Simulation summary

* amorphous In-Ga-Zn oxide (In:Ga:Zn = 3:1:2), In atom (neighbours O at 2.05, 2.09, 2.09 and 2.11 Å; nearest metal Zn at 3.14 Å; 2.36 Å from the defect) at an O vacancy (charge +2; the missing O was bonded to 2 In and 2 Zn; nearest metals Zn at 2.1 Å, In at 2.4 Å, In at 2.5 Å, Zn at 2.5 Å and In at 3.2 Å): LAK on r2SCAN geometries (remark: such values missed their lab check, which had only other elements; a learned potential made the glass; the sign means little, as η is near 1) quadrupole coupling C_Q of ¹¹⁵In 163 MHz, field-gradient asymmetry η 0.90
* titanium nitride (TiN) [Fm-3m], freestanding 0.64 nm thick membrane with (100) surface orientation, made, 3 layers of atoms, upper face decorated with ordered hydrogen adatoms (5.6 nm⁻²), J ∥ [001], T = 300 K: r2SCAN (remark: not checked against measurements; the adsorbed layer is unstable against desorbing as molecules) ballistic conductance per width (Fermi level shifted by -0.2 eV) 7.25 G₀/nm, ballistic conductance per width (Fermi level shifted by -0.1 eV) 7.07 G₀/nm, ballistic conductance per width (Fermi level shifted by +0.1 eV) 7.17 G₀/nm, ballistic conductance per width (Fermi level shifted by +0.2 eV) 8.18 G₀/nm
* the gas-phase ion-pair formation e⁻ + GeMe3 → GeMe2⁺ + CH3⁻ + e⁻: CCSD(T)//ωB97X-D3(BJ) (remark: not checked against measurements) thermochemical threshold energy at 0 K 9.96 eV
* adsorbate-free Cu (111) facet, Cl atom (in CH3Cl2Si; bonded to Si, and to Cu of the surface) of reacted SiMeCl3 (split into CH3Cl2Si (on Cu) and Cl (on Cu)), at a coverage of 1.14/nm²: PBEsol ΔSCF on r2SCAN+rVV10 geometries (remark: not checked against measurements; other products may be lower) core-level Cl 2p3/2 binding-energy shift (relative to Cl bonded to Si in gaseous SiMeCl3, after adding the adsorbate-free surface's work function) -2.38 eV
* the gas-phase reaction B(OSiMe3)3 → B(OSiMe3)2 + OSiMe3: CCSD(T)//PBE0-D3(BJ) (remark: not checked against measurements) bond dissociation enthalpy at 298 K 633.1 kJ/mol
* silicon carbide (SiC) [P6_3mc], substitutional Tl on the Si site at the (4,1) stacking fault on the (0001) plane, 4H, Zhdanov sequence towards the Si face, q = -1: r2SCAN (VASP) (remark: not checked against measurements; uncertain by about 0.005 eV from the potential step across the fault) segregation energy (on the site nearest the fault plane, negative if bound, from the bulk's hexagonal site, from the side of the polar fault on which the guest's energy is lower) 0.019 eV, segregation energy (on the lowest site near the fault, negative if bound, from the bulk's hexagonal site, from the side of the polar fault on which the guest's energy is lower) -0.071 eV
* solid Cu(O2CtBu), structural motif: chains, space group: P-1, formula units per primitive cell: 10: rev-vdW-DF2 density 1.680 g/cm³
* Ru_4 cluster on the clean ZrN(100) surface, lowest-energy structure found, unreacted with the surface: r2SCAN+rVV10 (remark: this method missed its lab check) binding energy per atom against isolated adatoms (positive if bound) 0.49 eV, energy per atom relative to the bulk metal 1.65 eV, binding energy per atom against free atoms (positive if bound) 5.02 eV, energy to split into adsorbed clusters of 2 and 2 atoms 0.66 eV
* ClF3 adsorbed on bare NiSi(010), in the setting Pnma, whose b is the shortest axis, coverage 0.89 per nm², reacted: split into Cl (on Si) and 3 × F (on Si), 3 Cl-F bonds opened: r2SCAN+rVV10 (remark: the thin slab distorts; the surface is metastable, as it has a lower form) shortest bond from adsorbate Cl to surface Si 2.06 Å, shortest bond from adsorbate F to surface Si 1.60 Å
* vacant O site in amorphous InGaZnO4, 168-atom model no. 2: HSE06 + transition-state theory with r2SCAN prefactors (remark: a learned potential made the glass; not checked against measurements) activation energy of the defect's diffusivity (charge +2, 100 to 400 °C) 1.13 eV, log10 of the diffusivity's Arrhenius prefactor in cm²/s (charge +2, 100 to 400 °C) -2.1
* reaction 2/3 AlH3(N(CH3)3)(g) + 1/2 [NiCl2]2(g) → Ni(s) + 2/3 AlCl3(g) + 2/3 N(CH3)3(g) + H2(g): rev-vdW-DF2 (remark: this method missed its lab check, putting depositions too far uphill) electronic reaction energy -2.88 eV, reaction free energy with each gas at 1 bar (200 °C) -3.44 eV, reaction free energy with each gas at 1 bar (300 °C) -3.55 eV, reaction free energy with each gas at 1 bar (400 °C) -3.65 eV
* ferroelectric orthorhombic phase of ZrO2 with 12.5% Ge on cation sites, the dopants filling neighbouring cation layers perpendicular to [100] one after another, polarization flipped uniformly in a stress-free Zr28Ge4O64 cell, polar layers and nonpolar spacers trading roles: HSE06 on r2SCAN+rVV10 geometries calculated band gap (at the transition state) 5.10 eV